First-principles data

We ran r2SCAN on a Ga atom (neighbours O at 1.81, 1.82 and 1.86 Å; H at 1.67 Å; nearest metal Ga at 3.12 Å; 1.67 Å from the defect) at an O vacancy holding two H (charge 0; as two H on metals; the missing O was bonded to 3 Ga; nearest metals Ga at 1.8 Å, Ga at 2.1 Å, Ga at 2.2 Å, Zn at 3.4 Å and Ga at 3.5 Å) in amorphous GaZnO_x (Ga/Zn = 2/1) (remark: such values missed their lab check; a learned potential made the glass) and found that its quadrupole coupling C_Q of ⁷¹Ga is 20.6 MHz and its field-gradient asymmetry η is 0.34.
When a Ga atom (bonded to 4 O; 2.64 Å from the defect) at an O vacancy (charge +2; the missing O was bonded to 3 Ga and 1 Zn; nearest metals Zn at 2.3 Å, Ga at 2.4 Å, Ga at 2.5 Å, Ga at 2.6 Å and Ga at 3.2 Å) in amorphous GaZnO_x (Ga/Zn = 5/1) is calculated with r2SCAN (remark: such values missed their lab check; a learned potential made the glass; includes a lasting rearrangement of the glass), the quadrupole coupling C_Q of ⁷¹Ga is 26.2 MHz and the field-gradient asymmetry η is 0.17.
When a Ga atom (bonded to 5 O; to 4 O without the defect; 3.44 Å from the defect) at interstitial H (charge -1; as a hydroxyl; nearest metals Ga at 2.3 Å, Ga at 2.5 Å, Ga at 2.6 Å, Ga at 2.7 Å and Ga at 2.7 Å) in amorphous InGaO_x (In/Ga = 1/5) is calculated with HSE06 on r2SCAN geometries (remark: such values missed their lab check; a learned potential made the glass; metals trap two of the electrons, and in HSE06 such forms are almost never as stable as charge +1; includes a lasting rearrangement of the glass), the quadrupole coupling C_Q of ⁷¹Ga is -8.9 MHz.